SevenNet-l3i5 (machine-learned potential) predicts that rubidium actinium yttrium sulfide (Rb2AcYS4) [P2/m] (remark: without LO-TO splitting) has a highest-frequency Γ mode without LO–TO splitting of 240 cm⁻¹.
PBEsol+U predicts that CrSbF6 [R-3] (remark: without LO-TO splitting) has a highest-frequency Γ mode without LO–TO splitting of 543 cm⁻¹.
HSE06 predicts that TaTi2Mo3 intermetallic [P4/mmm] (remark: without LO-TO splitting) has a highest-frequency Γ mode without LO–TO splitting of 256 cm⁻¹.
rVV10 gives Pt3SSe5 [P3m1] (remark: without LO-TO splitting) a highest-frequency Γ mode without LO–TO splitting of 286 cm⁻¹.
PET-OMAD-S+D3(BJ) (machine-learned potential) predicts that scandium indium aluminum nitride (Sc2InAlN4) [Cmmm] (remark: without LO-TO splitting) has a highest-frequency Γ mode without LO–TO splitting of 661 cm⁻¹.
LDA gives potassium cadmium zirconium oxide (K2CdZrO4) [I-4] (remark: without LO-TO splitting) a highest-frequency Γ mode without LO–TO splitting of 724 cm⁻¹.
r2SCAN predicts that OsGa3 [P42/mnm] (at 9 GPa) (remark: without LO-TO splitting) has a highest-frequency Γ mode without LO–TO splitting of 337 cm⁻¹.
HSE06 gives LiSc2In intermetallic [Cmcm] (remark: without LO-TO splitting) a highest-frequency Γ mode without LO–TO splitting of 357 cm⁻¹.